Calculations on a Ga atom (with a share of the trapped electrons; neighbours O at 1.86, 1.89 and 1.96 Å; nearest metal In at 2.74 Å; 2.82 Å from the defect) at interstitial H (charge -1; as a hydroxyl; nearest metals Ga at 2.5 Å, Ga at 2.7 Å, In at 2.7 Å, Zn at 2.7 Å and Ga at 2.8 Å) in InGaZnO4 in the amorphous phase with r2SCAN (remark: not checked against measurements; a learned potential made the glass; it may ionize in a larger cell; metals trap two of the electrons, and in HSE06 such forms are almost never as stable as charge +1; includes a lasting rearrangement of the glass; without the cell's charged background, about 0.2 eV higher per unit of positive charge; with the core hole its sign may differ) yield an initial-state Ga 1s core-level shift (CLS) from the mean Ga binding energy in the defect-free film of -0.03 eV and an initial-state Ga 1s core-level binding energy shift relative to the same atom in the defect-free structure of -0.07 eV.
With PBEsol on r2SCAN geometries, we obtain for vacancy-mediated Na diffusion in cubic molybdenum in Im-3m (substituting for Mo, as a complex with a vacant Mo site) (remark: not checked against measurements) a migration energy for three-dimensional diffusion of 1.30 eV, a maximum saddle-point energy of the dopant-moving jumps, with the lowest dopant–vacancy pair as zero of 0.31 eV and an impurity–vacancy binding energy (positive if attractive) of 0.28 eV.
Calculations on gaseous InH3(NH3) (name: amminetrihydridoindium) with ωB97X-D3(BJ) yield a central atom–ligand distance d(In–H) of 1.733 Å, an In–N distance of 2.385 Å, an angle H-In-H of 119 ° and a bond angle ∠(H–In–N) of 96 °.
With ωB97M-V//r2SCAN+rVV10, we obtain for the reaction Ru(EtCp)* + H2 → RuH* + EtCpH on amorphous HfO2 (6.7 OH per nm²) with Ru(EtCp)2 chemisorbed at a surface O-H site as O-Ru(EtCp)* after loss of one ethylcyclopentadiene molecule (A = 1.19 nm² per cell) (remark: not checked against measurements; from a constrained structure, not a true saddle; one patch of a glass that a learned potential made) a ΔETS (vs. separated reactants) of 1.18 eV.
With rev-vdW-DF2, we obtain for adsorbed CHCHC on β-phase Mo2N(001) with a mixed Mo–N termination (remark: this method missed its lab check) a formation energy relative to CH4(g) and H2(g) of 3.35 eV.
Calculations on the reaction Ru(EtCp)(dmpd)* → Ru(cyclo[C(CH2CH3)CCHCHCH])(dmpd)* + H* on Ru(10-15) (dmpd: 2,4-dimethylpentadienyl) with optB88-vdW//rev-vdW-DF2 (remark: the same calculation in rev-vdW-DF2 missed its lab check; the barrier may be far too high, as the path may not begin at the reactant's lowest pose) yield a forward activation barrier from the adsorbed reactant of 1.13 eV and an ETS relative to the gas-phase reactant of -3.05 eV.
With r2SCAN, we obtain for an ordered alloy with As substituting for 1 of 8 Si atoms in elemental silicon in Fd-3m (charge-neutral Si7As cell with P-43m symmetry, sheared on the (111) plane in the [11-2] direction, remaining stresses relaxed to zero) (remark: on a k-mesh that may miss the band edges) a calculated HOMO–LUMO gap under 38.5% shear strain (zero if the impurity introduces free carriers) of 0.00 eV, a calculated HOMO–LUMO gap under 42% shear strain (zero if the impurity introduces free carriers) of 0.00 eV, a calculated HOMO–LUMO gap under 45.5% shear strain (zero if the impurity introduces free carriers) of 0.00 eV, a calculated HOMO–LUMO gap under 49% shear strain (zero if the impurity introduces free carriers) of 0.00 eV and a calculated HOMO–LUMO gap under 52.5% shear strain (zero if the impurity introduces free carriers) of 0.00 eV.
Calculations on a 3-layer stack of MoSi2N4 in AbBcBbA BcCaCcB AbBcBbA stacking (sites lettered from the bottom, anions in capitals) with r2SCAN+rVV10 (remark: not checked against measurements) yield a V_2 − V_1 (mean electrostatic potential at each layer's atoms, layers numbered from the bottom) of 129.3 mV, an upward e⁻ transfer (layer 1 → layer 2) of -2.63 ×10¹² cm⁻², a V_3 − V_2 (mean electrostatic potential at each layer's atoms, layers numbered from the bottom) of -129.3 mV and an upward e⁻ transfer (layer 2 → layer 3) of 2.63 ×10¹² cm⁻².